First-principles data

When ThMn12-type Fe11TiGd (Imm2) is calculated with PBE+U, the average volume per atom is 13.1 Å³/atom.